Nb2Co3Cu (space group R-3m), +1% biaxial strain in the (10-10) plane; hybrid DFT (HSE06); density of states within about 0.2 eV of the Fermi level: 0.570 states/eV per atom; energy relative to the unstrained cell: 3.421 meV/atom; mean in-plane stress, positive in tension: 4.325 GPa
Cd3PbTe4 (space group Pm-3m); MS1; density of states within about 0.2 eV of the Fermi level: 0.245 states/eV per atom
Y2AgCd (space group P4/mmm), +3.6% biaxial strain in the (001) plane, other dimensions held; hybrid DFT (HSE06); density of states within about 0.2 eV of the Fermi level: 0.556 states/eV per atom; mean Fermi velocity: 5.832 10⁵ m/s
Sr3CaO (space group Pm-3m); r²SCAN+SOC; density of states within about 0.2 eV of the Fermi level: 0.507 states/eV per atom
K2NaUF6 (space group Fm-3m); PBEsol+SOC (remark: doubtful); density of states within about 0.2 eV of the Fermi level: 0.609 states/eV per atom
Co2Pt4AuCu (space group P4mm), +3% biaxial strain in the (110) plane; DFT (r2SCAN); density of states within about 0.2 eV of the Fermi level: 0.727 states/eV per atom; spin polarisation near the Fermi level: -50.14 %; largest spin moment on one atom: 2.264 μB; energy relative to the unstrained cell: 11.30 meV/atom; mean in-plane stress, positive in tension: 3.838 GPa
VRh8 (space group I4/mmm); DFT-LDA; density of states within about 0.2 eV of the Fermi level: 1.113 states/eV per atom
Fe3Ni2 (space group P4/mmm); DFT (PBEsol); density of states within about 0.2 eV of the Fermi level: 0.708 states/eV per atom; spin polarisation near the Fermi level: -18.61 %; largest spin moment on one atom: 2.488 μB; magnetocrystalline anisotropy (positive for an easy axis): 0.048 meV/atom; magnetocrystalline anisotropy per volume (positive for an easy axis): 0.713 MJ/m³; orbital moment of the most magnetic element: 0.051 μB [measured: Fe0.6Ni0.4 (alloy, Fm-3m): ordered moment 2.44 μB (polycrystal, for Fe, 298 K, disordered, neutron scattering); Ni0.4Fe0.6 (alloy, Fm-3m): magnetic anisotropy constant 0.001 MJ/m³ (single crystal, 298 K, nominal composition)]
V2CoSn (space group Immm); DFT (PBEsol); density of states within about 0.2 eV of the Fermi level: 0.927 states/eV per atom; mean Fermi velocity: 2.818 10⁵ m/s
Au2Ge (space group Fm-3m); AM05; density of states within about 0.2 eV of the Fermi level: 0.390 states/eV per atom; mean Fermi velocity: 10.42 10⁵ m/s
SnZn4Se5 (space group I4/mmm); DFT (PBEsol); density of states within about 0.2 eV of the Fermi level: 0.206 states/eV per atom
AgInSn (space group C2/m), +1% uniaxial strain along [001]; hybrid DFT (HSE06) (remark: doubtful: it relaxed to a cell whose proportions differ from the given one's by over 8%); density of states within about 0.2 eV of the Fermi level: 0.407 states/eV per atom; energy relative to the unstrained cell: 0.333 meV/atom; uniaxial stress, positive in tension: 0.272 GPa
Zr6CrSb2 (space group P-62m), -1% uniaxial strain along [1-100]; DFT (PBEsol); density of states within about 0.2 eV of the Fermi level: 0.887 states/eV per atom; energy relative to the unstrained cell: 0.726 meV/atom; uniaxial stress, positive in tension: -1.139 GPa
NiPd5Si3 (space group I-4m2), -1% uniaxial strain along [100]; HSEsol; density of states within about 0.2 eV of the Fermi level: 0.337 states/eV per atom; energy relative to the unstrained cell: 0.823 meV/atom; uniaxial stress, positive in tension: -1.760 GPa
Zr4N3 (space group Cmmm), on the lattice of Ti4N3; DFT (PBEsol); density of states within about 0.2 eV of the Fermi level: 0.379 states/eV per atom
CaMgNiGa2 (space group P4/mmm); DFT-LDA; density of states within about 0.2 eV of the Fermi level: 0.515 states/eV per atom
CrNi3 (space group Pmmm); DFT (r2SCAN); density of states within about 0.2 eV of the Fermi level: 1.103 states/eV per atom; mean Fermi velocity: 2.160 10⁵ m/s; spin polarisation near the Fermi level: 12.03 %; largest spin moment on one atom: 2.443 μB
MnNi6In (space group P4/mmm); r²SCAN+SOC; density of states within about 0.2 eV of the Fermi level: 0.597 states/eV per atom; largest spin moment on one atom: 3.617 μB; largest orbital moment on one atom, in size: 0.035 μB
SnTe2 (space group I4/mcm); DFT (PBEsol); density of states within about 0.2 eV of the Fermi level: 0.225 states/eV per atom; shear modulus (Hill average): 15.81 GPa; Young's modulus (Hill average): 42.43 GPa; elastic constant C11: 64.11 GPa; elastic constant C12: 54.04 GPa; elastic constant C13: 33.12 GPa
Ir7Ni2 (space group P-31m); rVV10; density of states within about 0.2 eV of the Fermi level: 1.239 states/eV per atom
Ni7Ge (space group Fm-3m); hybrid DFT (HSE06); density of states within about 0.2 eV of the Fermi level: 0.355 states/eV per atom; spin polarisation near the Fermi level: -30.97 %; largest spin moment on one atom: 0.841 μB
Ag7Cu3 (space group C2/m); DFT (PBEsol); density of states within about 0.2 eV of the Fermi level: 0.264 states/eV per atom
bismuth monotelluride (space group Fm-3m), +1.5% biaxial strain in the (001) plane; WC; density of states within about 0.2 eV of the Fermi level: 0.785 states/eV per atom; mean Fermi velocity: 11.64 10⁵ m/s; energy relative to the unstrained cell: 5.987 meV/atom; mean in-plane stress, positive in tension: 1.945 GPa
CoAu7 (space group I4/mmm), on the lattice of CoPd7; DFT (PBEsol); density of states within about 0.2 eV of the Fermi level: 0.727 states/eV per atom; spin polarisation near the Fermi level: -60.61 %; largest spin moment on one atom: 1.358 μB; magnetocrystalline anisotropy per volume (positive for an easy axis): -0.688 MJ/m³; orbital moment of the most magnetic element: 0.012 μB
MgNi2Al (space group P4/mmm); DFT (PBEsol); density of states within about 0.2 eV of the Fermi level: 0.515 states/eV per atom; mean Fermi velocity: 4.845 10⁵ m/s; shear modulus (Hill average): 53.14 GPa; Young's modulus (Hill average): 139.2 GPa; elastic constant C11: 164.4 GPa; elastic constant C12: 98.77 GPa
NiSe2 (space group R-3m), on the lattice of NiS2; DFT-LDA; density of states within about 0.2 eV of the Fermi level: 0.493 states/eV per atom; mean Fermi velocity: 5.426 10⁵ m/s
Ta3Ni (space group Pm-3n); DFT-LDA; density of states within about 0.2 eV of the Fermi level: 0.979 states/eV per atom
HfZrMoSe6 (space group P312); OFR2; density of states within about 0.2 eV of the Fermi level: 0.414 states/eV per atom; spin polarisation near the Fermi level: 88.39 %; largest spin moment on one atom: 1.621 μB
YCoIn5 (space group P4/mmm); hybrid DFT (HSE06); density of states within about 0.2 eV of the Fermi level: 0.270 states/eV per atom
Ba2TiSnS6 (space group P4mm), -2.4% biaxial strain in the (001) plane; r²SCAN+rVV10; density of states within about 0.2 eV of the Fermi level: 0.214 states/eV per atom
Ca2IrNi3P4 (space group P-4m2), at 4 GPa; DFT (r2SCAN); density of states within about 0.2 eV of the Fermi level: 0.520 states/eV per atom
CsCl-type ruthenium aluminide, +0.8% biaxial strain in the (110) plane; HISS+SOC; density of states within about 0.2 eV of the Fermi level: 0.567 states/eV per atom; mean Fermi velocity: 6.850 10⁵ m/s; energy relative to the unstrained cell: 2.239 meV/atom; mean in-plane stress, positive in tension: 3.424 GPa